First-principles data

r2SCAN+rVV10 predicts that PdTe₂/1L-MoSe₂ has a unrelaxed work of separation of 0.294 J/m², a spacing of 3.46 Å, a work function of the contact of 4.80 eV and a change of vacuum level on adding the sheet of -0.0638 eV. r2SCAN+rVV10 predicts that HfN (100)/1L-Bi₂Te₃ has a unrelaxed work of separation of 1.31 J/m², a spacing of 2.92 Å, a work function of the contact of 2.27 eV and a change of vacuum level on adding the sheet of 1.77 eV.